Simulation summary

Zn6CdSe7 (space group R3m, No. 160) was studied in HISS+SOC, where its calculated bandgap energy equals 2.3 eV.